DFT results

Calculations on B2 ScMg [Pm-3m, cubic] with DFT-PBEsol yield an electronic DOS in a window of about ±0.2 eV centered on the Fermi energy of 1.237 states/eV per atom and a ⟨vF⟩ of 3.069 10⁵ m/s.
Calculations on Al4Ti(100) surface [C2/m, monoclinic] (10.9 Å slab) with DFT-PBEsol yield an electronic DOS in a window of about ±0.2 eV centered on the Fermi energy of 0.545 states/eV per atom.
With DFT (r2SCAN), we obtain for ordered PdGe0.5Si0.5(100) surface [P21, monoclinic] (9.9 Å slab) an electronic DOS in a window of about ±0.2 eV centered on the Fermi energy of 0.329 states/eV per atom.
Calculations on Ni2Pd3PtSi3(010) surface [Amm2, orthorhombic] (21.1 Å slab) with DFT (r2SCAN) yield an electronic DOS in a window of about ±0.2 eV centered on the Fermi energy of 0.241 states/eV per atom.
Calculations on hcp Fe(0001) surface [P63/mmc, hexagonal] (3.8 Å slab) with LDA (VWN) (remark: doubtful) yield an electronic DOS in a window of about ±0.2 eV centered on the Fermi energy of 1.918 states/eV per atom.
Calculations on delta-TiH2(110) surface [Fm-3m, cubic] (10.8 Å slab) with DFT (r2SCAN) yield an electronic DOS in a window of about ±0.2 eV centered on the Fermi energy of 0.508 states/eV per atom.
Calculations on the (110) surface of TlBi [F-43m] (19.4 Å film) with PBEsol+D3 (remark: doubtful: the cells may differ in a second way, such as a distortion that only some of them made, so their differences needn't come from the stated change) yield an electronic DOS in a window of about ±0.2 eV centered on the Fermi energy of 0.191 states/eV per atom.
With DFT (r2SCAN), we obtain for beta-MnB(001) surface (6.1 Å slab) an electronic DOS in a window of about ±0.2 eV centered on the Fermi energy of 0.569 states/eV per atom, a degree of spin polarisation around EF of -14.72 % and a largest local spin magnetic moment μ_spin of 3.270 μB.
Calculations on Al2B2N3P [Cm, monoclinic] with PBE+D3 yield an electronic DOS in a window of about ±0.2 eV centered on the Fermi energy of 0.217 states/eV per atom.
With DFT (r2SCAN), we obtain for AlNi(11-20) surface [R-3m, rhombohedral] (8.2 Å slab) an electronic DOS in a window of about ±0.2 eV centered on the Fermi energy of 0.525 states/eV per atom.
With DFT-PBE, we obtain for a 2D form of VHfS4 [P2/m, monoclinic] (1-layer slab) an electronic DOS in a window of about ±0.2 eV centered on the Fermi energy of 0.413 states/eV per atom, a degree of spin polarisation around EF of 92.41 % and a largest local spin magnetic moment μ_spin of 1.300 μB.
Calculations on the (110) surface of NiCuZn2 [P4/mmm] (7.7 Å film) with DFT-PBEsol yield an electronic DOS in a window of about ±0.2 eV centered on the Fermi energy of 0.409 states/eV per atom.
With DFT (r2SCAN), we obtain for V5S4 [I4/m, tetragonal] an electronic DOS in a window of about ±0.2 eV centered on the Fermi energy of 0.557 states/eV per atom.
Calculations on the (100) surface of NbMoSi4 [Cmmm] (9.2 Å film) with DFT-PBEsol yield an electronic DOS in a window of about ±0.2 eV centered on the Fermi energy of 0.613 states/eV per atom.
With DFT-PBEsol, we obtain for the (100) surface of La2Sb [I4/mmm] (6.9 Å film) an electronic DOS in a window of about ±0.2 eV centered on the Fermi energy of 1.510 states/eV per atom.
Calculations on ZrHfS2Te2 [Pm, monoclinic] with PBE+D3(BJ) yield an electronic DOS in a window of about ±0.2 eV centered on the Fermi energy of 0.212 states/eV per atom.
Calculations on Ni3Pd2PtSi3 [Amm2, orthorhombic] with DFT-PBEsol yield an electronic DOS in a window of about ±0.2 eV centered on the Fermi energy of 0.250 states/eV per atom.
With DFT (r2SCAN), we obtain for Ni2FeMn [I-4m2, tetragonal] an electronic DOS in a window of about ±0.2 eV centered on the Fermi energy of 0.446 states/eV per atom, a ⟨vF⟩ of 4.819 10⁵ m/s, a degree of spin polarisation around EF of -35.52 % and a largest local spin magnetic moment μ_spin of 3.641 μB.
With PBE+D3(BJ), we obtain for GaIn2S4 [P3m1, trigonal] an electronic DOS in a window of about ±0.2 eV centered on the Fermi energy of 0.425 states/eV per atom.
Calculations on Ta3B4(010) surface [Immm, orthorhombic] (4.9 Å slab) with DFT-PBEsol yield an electronic DOS in a window of about ±0.2 eV centered on the Fermi energy of 0.692 states/eV per atom.
Calculations on NbTi2N3(001) surface [I4/mmm, tetragonal] (6.4 Å slab) with DFT-PBEsol yield an electronic DOS in a window of about ±0.2 eV centered on the Fermi energy of 0.340 states/eV per atom.
With DFT (LDA), we obtain for Cr3Ti3S [Cm, monoclinic] an electronic DOS in a window of about ±0.2 eV centered on the Fermi energy of 0.781 states/eV per atom.
Calculations on CaMoS2Cl [I-4m2] with DFT (LDA) yield an electronic DOS in a window of about ±0.2 eV centered on the Fermi energy of 0.566 states/eV per atom.
Calculations on Pd4Co3 [C2/m, monoclinic] with DFT-PBEsol yield an electronic DOS in a window of about ±0.2 eV centered on the Fermi energy of 0.983 states/eV per atom, a degree of spin polarisation around EF of -73.77 % and a largest local spin magnetic moment μ_spin of 1.905 μB.